Q: What does SevenNet-l3i5+D3(BJ) (machine-learned potential) give for monoclinic K1 O2 Pd1 Rb1 (C2/m)?
A: The energy of mixing from Rb2PdO2 and K2PdO2 in the Immm structure is 5.990 meV/atom.

Q: What does HSE06 hybrid DFT give for monoclinic K3 O4 Pd2 Rb1 (Cm) (remark: doubtful: it includes the strain energy of another functional's geometry)?
A: The energy of mixing from Rb2PdO2 and K2PdO2 in the Immm structure is 4.157 meV/atom.

Task: estimate the r2SCAN+D3(BJ) result for KRb3Pd2O4 (Cm) (remark: doubtful: it includes the strain energy of another functional's geometry).
Answer: energy of mixing from Rb2PdO2 and K2PdO2 in the Immm structure 5.082 meV/atom